a-InGaZnO₄ obtained at a quenching rate of 270 K ps⁻¹, O atom (bonded to 2 In and 1 Zn; 2.58 Å from the defect) at interstitial H (charge -1; as H on metal; nearest metals Zn at 1.6 Å, Zn at 1.8 Å, In at 2.7 Å, Zn at 3.2 Å and Zn at 3.6 Å) / r²SCAN (remark: not checked against measurements; a learned potential made the glass; the structure isn't a minimum in HSE06; usually not the lowest form at this charge; without the cell's charged background, about 0.2 eV higher per unit of positive charge; with the core hole its sign may differ) / initial-state O 1s binding-energy shift (relative to its element's mean in the defect-free film): -0.55 eV / initial-state O 1s binding-energy shift (relative to the same atom without the defect): -0.68 eV
non-crystalline In–Ga–Zn oxide with [In]:[Ga]:[Zn] = 1:1:2, In atom (with a share of the trapped electrons; neighbours O at 2.17, 2.19, 2.23 and 2.28 Å; nearest metal Zn at 2.66 Å; 1.89 Å from the defect) at an O vacancy (charge 0; the missing O was bonded to 1 In, 1 Ga and 2 Zn; nearest metals Zn at 1.6 Å, In at 1.9 Å, Zn at 2.3 Å, Ga at 2.5 Å and Zn at 3.2 Å) / r²SCAN (remark: not checked against measurements; a learned potential made the glass; it may ionize in a larger cell; includes a lasting rearrangement of the glass; with the core hole its sign may differ) / initial-state In 1s binding-energy shift (relative to its element's mean in the defect-free film): 0.07 eV / initial-state In 1s binding-energy shift (relative to the same atom without the defect): 0.16 eV
hydroxylated wurtzite ZnO(0001), with 5.6 bridging OH per nm², Sn atom (in C6H18N3Sn; bonded to 3 N, and to 2 O of the surface) of the adsorbed product of the step O-H* + Sn(NMe2)4 → O-Sn(NMe2)3* + HNMe2, coverage 0.92 per nm² / r2SCAN+rVV10 (remark: the slab has an unscreened polarization field; the product may have lower forms) / shortest bond length Sn-N: 2.03 Å / longest bond length Sn-N: 2.25 Å / shortest bond length Sn-O (to the surface): 1.95 Å / longest bond length Sn-O (to the surface): 2.05 Å / height above the adsorbate-free surface's top heavy atom: 1.3 Å
MgF₂(110) surface, ligand transfer F* + Si(CH3)4 → CH3* + SiF(CH3)3, which hands CH3 to a top Mg atom (originally bonded to 5 F), 1.58 nm² surface cell / ωB97M-V//r2SCAN+rVV10 (remark: not checked against measurements) / adsorption energy before reaction (negative if bound): -0.91 eV / reaction energy (from the separated reactants to the adsorbed products, before desorption): 0.89 eV
O₂* → 2 O* on O-precovered Ir(111) (9.7 O/nm²), surface cell area 1.03 nm² / harmonic transition-state theory on rev-vdW-DF2 (remark: this method missed its lab check on clean surfaces' barriers; the barrier may be too high, as the path starts above the reactants' lowest state; the layer rearranges into a higher form than its reference, and a lower one may exist; the search may have missed a lower arrangement of the layer; any barrier to entering the layer is left out) / log10 of the reaction probability per collision from the gas (300 °C, if the layer doesn't block it): -2.9
non-crystalline In–Ga–Zn oxide with [In]:[Ga]:[Zn] = 5:1:3, O atom (bonded to 2 In and 2 Zn at 1.91 to 2.35 Å), quenched structure 1, no defects / r²SCAN (remark: such values missed their lab check; a learned potential made the glass) / quadrupole coupling C_Q of ¹⁷O: 3.55 MHz / field-gradient asymmetry η: 0.46
electron-induced dipolar dissociation of gaseous SiCl₃(OH) into Cl⁻ and SiCl₂(OH)⁺ / r2SCAN-D4//ωB97X-D3(BJ) (remark: not checked against measurements) / thermochemical threshold energy at 0 K: 8.72 eV
SiOCH, modeled as methylated amorphous SiO₂ with 2.8 Si-CH₃ and 1.4 OH per nm², reaction Co(CO)3(NO) → Co(CO)2(NO)* + CO, lateral cell area 1.45 nm², under 10 Pa of gas / transition-state theory on optB88-vdW//r2SCAN+rVV10 (remark: r2SCAN+rVV10 missed its lab check on sticking probabilities; one patch of a glass that a learned potential made; the slab may have a lower form) / Arrhenius activation energy of the reaction from the adsorbed state (250 °C): 1.41 eV / log10 of the rate constant of the reaction from the adsorbed state in s⁻¹ (250 °C): -0.1 / log10 of the reverse rate constant in s⁻¹ (250 °C): 9.1 / log10 of the reaction probability per collision (250 °C): -12.0
In-substituted polar orthorhombic ZrO₂ with In on 6.25% of cation sites and 1.56% of the O sites vacant to compensate it, fully relaxed Zr₃₀In₂O₆₃ supercell, one special quasi-random structure / r2SCAN+rVV10 / mean Born effective charge of In: 3.66 e / mean Born effective charge of Zr: 5.34 e / mean Born effective charge of O: -2.66 e
clean silver (111) surface, ordered monolayer of the carboxylic acid C19H38O2 (R-COOH → RCOO* + ½ H2, R = octadecyl) / BEEF-vdW on rev-vdW-DF2 geometries (remark: not checked against measurements; a small difference, which magnifies errors) / reaction energy per added molecule (on going from 3.97 to 4.63 per nm², negative if favourable): -2.4 eV / reaction energy per added molecule (on going from 4.63 to 5.56 per nm², negative if favourable): 0.4 eV
α-AlF₃(011̄2), 5c site, reaction Al(acac)3* → Al vacancy + Al(acac)3(g) at a top Al atom (originally bonded to 5 F), 1.92 nm² surface cell / r2SCAN+rVV10 (remark: not checked against measurements; a state may be metastable) / desorption energy of the etch product: 3.91 eV
gas-phase dissociative ionization e⁻ + GeCl3(OMe) → GeCl2(OMe) + Cl⁺ + 2 e⁻ / B2GP-PLYP-D3(BJ)//ωB97X-D3(BJ) (remark: not checked against measurements) / thermochemical threshold energy at 0 K: 16.75 eV
the gas-phase ion-pair formation e⁻ + GeCl3(NSi2H6) → GeCl3⁻ + NSi2H6⁺ (rearranged) + e⁻ / B2GP-PLYP-D3(BJ)//ωB97X-D3(BJ) (remark: not checked against measurements) / thermochemical threshold energy at 0 K: 5.87 eV
AlMe3 adsorbed on hydroxylated α-Al2O3(1-102), with 4.1 terminal OH and 4.1 bridging OH per nm², adsorbed as the whole molecule, 0.82 per square nanometre / RPBE-D3//r2SCAN+rVV10 (remark: not checked against measurements; counts from the monomer, though the vapour can be largely dimers; at best metastable, as a reacted form is lower in r2SCAN+rVV10) / adsorption energy (negative if bound): -1.58 eV
interstitial O in amorphous Ga-Zn-O with an Ga/Zn atomic ratio of 1/1, at a site where it rests at charge 0 as a peroxide ion, with O bonded to Ga at 1.98 Å, Zn at 2.15 Å, and O bonded to Ga at 1.92 Å, Zn at 1.98 Å, Zn at 2.15 Å / HSE06 (remark: a learned potential made the glass; not checked against measurements, and a related check on crystals missed; the RPA puts such levels lower in energy; one site in one model) / transition level below conduction band (0/-2): 1.32 eV
Cu2O(100) with 5.6 bridging OH per nm² (a model of copper's native oxide), reaction Hf(NMe2)4 → Hf(NMe2)3* + NMe2* (Hf(NMe2)4 = tetrakis(dimethylamido)hafnium) at a full inhibitor layer of ethanol (bound by EtOH + OH* → C2H5O* + H2O; 5.6 per nm²), less one molecule per cell,, 1.43 nm² cell / rev-vdW-DF2//r2SCAN+rVV10 (remark: not checked against measurements; an unconfirmed saddle) / transition-state energy (relative to the separated reactants): 1.70 eV / activation barrier (from the adsorbed state): 2.26 eV
perovskite-phase BaTiO₃ with 1 aluminum and 1 tantalum co-substituted for titanium in every 8 formula units, energetically most favorable arrangement found, stress-free monoclinic cell (Cm) / r2SCAN+rVV10 (remark: not checked against measurements) / mean bond length of Ba: 2.823 Å / shortest bond of Ba: 2.749 Å / effective coordination number of Ba: 11.9 / largest displacement of Ba from its ideal site: 0.11 Å / mean bond length of Ti: 1.963 Å / shortest bond of Ti: 1.857 Å
Sb–Te pair (neutral atoms, isolated), lowest-lying state found, classical elastic scattering, repulsive part of the interaction, vs. relative kinetic energy / scalar-relativistic MP2 (remark: not checked against measurements) / momentum-transfer cross section (at 100 eV): 5.79 Å² / momentum-transfer cross section (at 300 eV): 3.73 Å²
H₂O adsorbed on Al-terminated RuAl(100) precovered with 20.5 O per nm², surface cell area 1.07 nm² / RPBE//rev-vdW-DF2 (remark: the same calculation in rev-vdW-DF2 missed its lab check on clean surfaces; the surface itself rearranges; the layer has a lower arrangement that the search missed; may include a further rebuilding of the surface) / adsorption energy (negative if bound): -0.68 eV / change in adsorption energy from the clean surface (positive if weaker): -0.39 eV
free-standing monolayer PdSe2 (pentagonal) / dielectric-dependent range-separated hybrid r2SCAN (remark: such values missed their lab check) / valence band maximum relative to the vacuum level: -6.30 eV
tetragonal Pt₂CuIn [P4/mmm, tetragonal] / r²SCAN (remark: not checked against measurements) / Fermi surface area summed over both spins: 20.1 Å⁻² / mean Fermi velocity: 8.46 ×10⁵ m/s / density of states at the Fermi level: 0.254 states/(eV atom)
otherwise H-covered 3C-SiC(001)-2×1, band of the C-H stretch of CH bonded to C and Si (2 modes per cell) at the reacting site after the step C2H2(g) → C2H2* (at the two atoms of one dimer (bare Si and bare Si)), cell area 1.5 nm² / r2SCAN+rVV10 (remark: not checked against measurements; the product may have lower forms) / infrared intensity (per cell, field normal to the surface): 21 km/mol
Ti(cyclo[CCHCHCHCH]) adsorbed on Si-terminated C54-TiSi2(111) precovered with 2.2 Ti(Cp) per nm², surface cell area 1.82 nm² / RPBE//rev-vdW-DF2 (remark: the same calculation in rev-vdW-DF2 missed its lab check on clean surfaces) / formation energy (against Ti(s), CH4(g) and H2(g)): 6.65 eV
baddeleyite-type hafnium oxide, (V_O–In_Hf) defect complex, charge -2, spin 1/2, on the O site with 3 Hf at a mean 2.08 Å, about C1 symmetry, nucleus: Hf with 7 O at 2.04 to 2.26 Å, 5.8 Å from the atom with the most spin / HSE06 / net spin on the atom (in its Voronoi cell): 0.007 electrons / net d spin on the atom (in its PAW sphere): 0.006 electrons
tmm adsorbed on Si-terminated tetragonal MoSi2(112), tmm: trimethylenemethane / RPBE//rev-vdW-DF2 (remark: the same calculation in rev-vdW-DF2 missed its lab check) / formation energy (against CH4(g) and H2(g)): 3.95 eV
reaction HI* + Br* → HBr* + I* on Mo(110) precovered with 6.2 I per nm², surface cell area 1.12 nm² / optB88-vdW//rev-vdW-DF2 (remark: the same calculation in rev-vdW-DF2 missed its lab check on clean surfaces' barriers; only an estimate, as no saddle converged) / activation barrier from the separately adsorbed reactants: 1.65 eV / reverse activation barrier from the separately adsorbed products: 1.69 eV / energy of the transition state less that on the clean surface, both relative to the gas: 2.66 eV
GaN [P63mc], wurtzite structure, in shear on (0001) along [1-100], other stresses relaxed / r²SCAN / volume change (at 1.4% shear strain): 0.0 % / volume change (at 3.5% shear strain): 0.0 % / volume change (at 7% shear strain): -0.1 % / volume change (at 10.5% shear strain): -0.3 % / volume change (at 14% shear strain): -0.4 % / volume change (at 17.5% shear strain): -0.7 %
gas-phase dissociative ionization e⁻ + ZnMe(NSi2H6) → ZnMe + NSi2H6⁺ (rearranged) + 2 e⁻ / r2SCAN-D4//ωB97X-D3(BJ) (remark: not checked against measurements) / thermochemical threshold energy at 0 K: 9.89 eV
bare RuO2(110), reaction aniline → NHPh* + H* (by N-H scission), 1.18 nm² cell / rev-vdW-DF2//r2SCAN+rVV10 (remark: not checked against measurements; its electronic state is in doubt; r2SCAN+rVV10's magnetism here may be an artefact) / reaction energy (from the separated reactants to the adsorbed products): -2.21 eV
HBr adsorbed on amorphous Si3N4 with 4.3 NH2 and 4.3 NH per nm², coverage 0.86 per nm², intact / r2SCAN+rVV10 (remark: one small patch, and a learned potential made the glass; the surface is metastable, as it has a lower form; at best metastable, as a reacted form is lower in r2SCAN+rVV10) / net Bader charge on the adsorbate: -0.02 e / vacuum level shift on adsorption: 0.06 eV
the gas-phase ion-pair formation e⁻ + AlCl(NEtMe) → Al(NEtMe)⁺ + Cl⁻ + e⁻ / ωB97M-V//ωB97X-D3(BJ) (remark: not checked against measurements; unsure, as CCSD(T) disagrees) / thermochemical threshold energy at 0 K: 7.22 eV
heterostructure of SiO₂ on 4H-SiC with (112̄0) substrate orientation, O atom (bonded to 1 C at 1.37 Å and 1 Si at 1.66 Å with an angle of 114°; bonded to the added C; 2.8 Å into the amorphous SiO2 from the interface) at interstitial C (charge +2; 3.9 Å into the amorphous SiO2 from the interface) in a stack / PBEsol ΔSCF on HSE06 geometries (remark: atoms' shifts narrowly missed their lab check; one small model of the interface; includes a wider rearrangement of the stack; not converged with the cell's size) / core-level O 1s binding-energy shift (relative to the mean line inside the amorphous SiO2 without the defect): 0.80 eV / initial-state part of the O 1s shift (relative to the mean line inside the amorphous SiO2 without the defect): 1.27 eV / final-state (screening) part of the O 1s shift (relative to the mean line inside the amorphous SiO2 without the defect): -0.47 eV